crystal & space group & case & method & remark & substitution energy [eV] \\
\hline
rhombohedral Pb2STe & R-3m, no. 166 & Se_S defect, 1/7 substitution & PET-OMat-S (machine-learned potential) & - & -0.07 \\
rhombohedral AgSbTe2 & - & Mg_Ag defect, 1/7 substitution & PBE & - & -1.14 \\
monoclinic CdCu2GeTe4 & C2, no. 5 & As_Te defect (site 1 of 2), doped at 1 in 20, biaxially strained by +0.75% in the (110) plane & r²SCAN+rVV10 & doubtful: it includes the strain energy of another functional's geometry & 0.74 \\
trigonal Al2As3B & P3m1, no. 156 & Ge_B defect (site 2 of 2), 1/6 substitution & r2SCAN & - & -1.03 \\